First-principles data

Crystal & Case & Method & Remark & Bader partial charge on the reacting O atom in the transition-state structure [e] & Bader partial charge on the reacting H atom in the transition-state structure [e] & Bader partial charge on the reacting Mo atom in the transition-state structure [e] & Bader partial charge on the reacting F atom in the transition-state structure [e] \\
\hline
amorphous SiO$_2$ surface with an OH density of 4.1 nm⁻² & reaction O-H* + MoOF4 → O-MoOF3* + HF at a full inhibitor layer of acetic acid (bound by AcOH + OH* → C2H3O2* + H2O; 3.4 per nm²), less one molecule per cell,, A = 1.45 nm² per cell & r2SCAN+rVV10 & one patch of a glass that a learned potential made; the slab has a lower form & -1.42 & 0.69 & 3.01 & -0.72 \\